{"formula": "SrZnCl4", "sg": "I41/a", "xc": "r2SCAN+rVV10 shifted to the HSE06 gap", "optical absorption edge at 1 μm⁻¹ (direct transitions only) [eV]": 6.09, "calculated optical absorption onset relative to E_g [eV]": 0.03, "optical absorption edge at 10 μm⁻¹ (direct transitions only) [eV]": 6.58, "direct-transition absorption coefficient α(589 nm) [per μm]": 0.00, "ideal solar conversion efficiency of a 0.5 micron thick PV cell without phonon-assisted absorption [%]": 0.0}
{"formula": "K2MnI2Cl2", "sg": "C2/m", "xc": "r2SCAN+U+rVV10 shifted to the HSE06 gap", "optical absorption edge at 1 μm⁻¹ (direct transitions only) [eV]": 4.76, "calculated optical absorption onset relative to E_g [eV]": 0.24, "optical absorption edge at 10 μm⁻¹ (direct transitions only) [eV]": 5.17, "direct-transition absorption coefficient α(589 nm) [per μm]": 0.00, "ideal solar conversion efficiency of a 0.5 micron thick PV cell without phonon-assisted absorption [%]": 0.0}
{"formula": "C15H14N2OS2", "sg": "P-1", "xc": "r2SCAN+rVV10 shifted to the HSE06 gap", "optical absorption edge at 1 μm⁻¹ (direct transitions only) [eV]": 2.95, "calculated optical absorption onset relative to E_g [eV]": 0.00, "optical absorption edge at 10 μm⁻¹ (direct transitions only) [eV]": 3.12, "direct-transition absorption coefficient α(589 nm) [per μm]": 0.00, "ideal solar conversion efficiency of a 0.5 micron thick PV cell without phonon-assisted absorption [%]": 4.6}
{"formula": "EuAtBr", "sg": "Pnma", "xc": "r2SCAN+rVV10 shifted to the HSE06 gap", "optical absorption edge at 1 μm⁻¹ (direct transitions only) [eV]": 3.34, "calculated optical absorption onset relative to E_g [eV]": 0.22, "optical absorption edge at 10 μm⁻¹ (direct transitions only) [eV]": 4.13, "direct-transition absorption coefficient α(589 nm) [per μm]": 0.00, "ideal solar conversion efficiency of a 0.5 micron thick PV cell without phonon-assisted absorption [%]": 2.1}
{"formula": "Ba3ZnPu2O9", "sg": "P-3m1", "xc": "r2SCAN shifted to the HSE06 gap", "optical absorption edge at 1 μm⁻¹ (direct transitions only) [eV]": 2.96, "calculated optical absorption onset relative to E_g [eV]": 0.03, "optical absorption edge at 10 μm⁻¹ (direct transitions only) [eV]": 3.91, "direct-transition absorption coefficient α(589 nm) [per μm]": 0.00, "ideal solar conversion efficiency of a 0.5 micron thick PV cell without phonon-assisted absorption [%]": 4.1}
{"formula": "CaPbBr4", "sg": "C2/m", "xc": "r2SCAN shifted to the HSE06 gap+SOC", "optical absorption edge at 1 μm⁻¹ (direct transitions only) [eV]": 3.47, "calculated optical absorption onset relative to E_g [eV]": 0.09, "optical absorption edge at 10 μm⁻¹ (direct transitions only) [eV]": 3.83, "direct-transition absorption coefficient α(589 nm) [per μm]": 0.00, "ideal solar conversion efficiency of a 0.5 micron thick PV cell without phonon-assisted absorption [%]": 1.3}
{"formula": "CsBeCl3", "sg": "C2/m", "xc": "r2SCAN+rVV10 shifted to the HSE06 gap", "optical absorption edge at 1 μm⁻¹ (direct transitions only) [eV]": 7.56, "calculated optical absorption onset relative to E_g [eV]": 0.20, "optical absorption edge at 10 μm⁻¹ (direct transitions only) [eV]": 7.84, "direct-transition absorption coefficient α(589 nm) [per μm]": 0.00, "ideal solar conversion efficiency of a 0.5 micron thick PV cell without phonon-assisted absorption [%]": 0.0}
{"formula": "CsCrAs2O7", "sg": "P21/c", "xc": "r2SCAN+U shifted to the HSE06 gap", "optical absorption edge at 1 μm⁻¹ (direct transitions only) [eV]": 4.73, "calculated optical absorption onset relative to E_g [eV]": 0.36, "optical absorption edge at 10 μm⁻¹ (direct transitions only) [eV]": 6.04, "direct-transition absorption coefficient α(589 nm) [per μm]": 0.00, "ideal solar conversion efficiency of a 0.5 micron thick PV cell without phonon-assisted absorption [%]": 0.0}